Simulation summary

hexagonal V2GeN (No. 194) | r²SCAN | average QTAIM atomic volume of V 9.2 Å³ | average QTAIM atomic volume of Ge 19.0 Å³ | average QTAIM atomic volume of N 10.1 Å³
Ba6RhP2 (C2/m) | r2SCAN+rVV10 | average QTAIM atomic volume of Ba 48.5 Å³ | average QTAIM atomic volume of Rh 43.6 Å³ | average QTAIM atomic volume of P 43.8 Å³
trigonal lithium thallium neptunium fluoride (LiTlNpF6) (No. 163) | r2SCAN+U | average QTAIM atomic volume of Li 3.0 Å³ | average QTAIM atomic volume of Tl 32.3 Å³ | average QTAIM atomic volume of Np 17.1 Å³ | average QTAIM atomic volume of F 17.2 Å³
trigonal Ru2Rh2Pt intermetallic (No. 164) | r²SCAN | average QTAIM atomic volume of Ru 13.3 Å³ | average QTAIM atomic volume of Rh 13.8 Å³ | average QTAIM atomic volume of Pt 15.7 Å³
trigonal actinium gallium ruthenium oxide (AcGaRuO6) (No. 163) | r²SCAN | average QTAIM atomic volume of Ga 6.9 Å³ | average QTAIM atomic volume of Ac 22.5 Å³ | average QTAIM atomic volume of Ru 9.4 Å³ | average QTAIM atomic volume of O 14.0 Å³
triclinic C30H15IN9 (No. 1) | r2SCAN+rVV10 | average QTAIM atomic volume of C 10.0 Å³ | average QTAIM atomic volume of H 6.2 Å³ | average QTAIM atomic volume of N 21.6 Å³ | average QTAIM atomic volume of I 45.0 Å³
orthorhombic scandium magnesium carbide (Sc3MgC) (No. 47) | r²SCAN | average QTAIM atomic volume of Sc 15.9 Å³ | average QTAIM atomic volume of Mg 33.2 Å³ | average QTAIM atomic volume of C 19.5 Å³
tetragonal Rh3AgZn4 intermetallic (No. 123) | r²SCAN | average QTAIM atomic volume of Rh 16.4 Å³ | average QTAIM atomic volume of Ag 17.3 Å³ | average QTAIM atomic volume of Zn 11.0 Å³